Calculated properties

1. Mg3Pt12Al intermetallic (P4/mmm): r²SCAN spectral reflectance R(λ) at 450 nm 66 %, spectral reflectance R(λ) at 550 nm 67 %, spectral reflectance R(λ) at 633 nm 60 %, spectral reflectance R(λ) at 650 nm 59 %
2. VRhIr intermetallic (Cmcm): r²SCAN ω_p 4.78 eV, Fermi velocity v_F (rms) 3.51 ×10⁵ m/s, interconnect figure of merit ρλ 8.24 ×10⁻¹⁶ Ω m², ω_p,min 3.69 eV, ω_p,max 6.35 eV, resistivity–mean free path product along the best axis 4.84 ×10⁻¹⁶ Ω m²
3. LaPrCr2O8 (lanthanum praseodymium chromium oxide) (I-4m2): r²SCAN+U (remark: 4f levels left out) computed lowest direct bandgap 0.48 eV
4. NiCrCl6 (nickel chromium chloride) (P-31m): r²SCAN+U+rVV10 total magnetic moment per atom 0.50 μ_B/atom
5. Y5PdTe4 (yttrium palladium telluride) (I4/m): r²SCAN+rVV10 elastic stiffness C16 11.4 GPa
6. Zr3Ga5 intermetallic (Cmcm): r²SCAN ε″ (interband, 3 eV) 18, ε″ (interband, 5 eV) 13
7. K4NaNp3O8 (potassium sodium neptunium oxide) (R-3m): r²SCAN+U cell volume per atom 16.8 Å³/atom
8. C5H3AgN6 (P21/c): r²SCAN+rVV10 in-plane electron effective mass 7.7 m0, conduction-band density-of-states effective mass 5.7 m0, electron effective density of states (Nc) at 300 K 3.4e+20 cm⁻³, energy distance from the lowest conduction band to the next 0.00 eV, m_h* 2.5 m0, in-plane hole effective mass m*_h,∥ 2.0 m0